DFT results

Q: What does r2SCAN+rVV10//rev-vdW-DF2 give for SiH4 adsorbed on Si-terminated NbSi2(10-12) precovered with 16.9 Nb per nm² (1.53 nm² cell) (remark: the same calculation in rev-vdW-DF2 missed its lab check on clean surfaces; the surface itself rearranges; the layer rearranges into a lower form than its reference; an adsorbed state may be short-lived; it may split as it lands; the layer is metastable)?
A: The binding energy to the surface (negative if bound) is -2.56 eV.

Task: estimate the r2SCAN result for GaAlAs2 (P-4m2) with Si on 3.12% of the Ga sites (3.4×10²⁰ cm⁻³) (ordered alloy, periodic array of neutral dopants, at the undoped r2SCAN lattice, no spin-orbit coupling) (remark: the same calculation in HSE06 missed its lab check).
Answer: m_opt,∥c (undoped host, RBA, matched electron concentration) 0.337 m₀ and optical effective mass for E ⊥ c (pure host, rigid bands, equal electron count) 0.254 m₀

Task: estimate the HSE06 on r2SCAN+rVV10 geometries result for polar orthorhombic ZrO2 (space group 29) with a cation-site Sn fraction of 6.25% (ε = -2% (biaxial), (111) film, Zr30Sn2O64 SQS supercell, uniform P reversal along the tetragonal-mediated path) (remark: not checked against measurements).
Answer: ferroelectric switching barrier 27.4 meV per formula unit

Q: What does ωB97X-D3(BJ) give for the product complex of the gas-phase ligand exchange Ru(acac)2(CO)2 + SiH(CH3)3 → RuH(acac)(CO)2 + Si(CH3)3(OC(CH3)(CHC(CH3)(O))) (singlet; acac: acetylacetonate)?
A: The silicon–oxygen distance for the bond that the reaction forms is 1.73 Å and the Si-O Mayer bond order (bond formed by the reaction) is 0.80.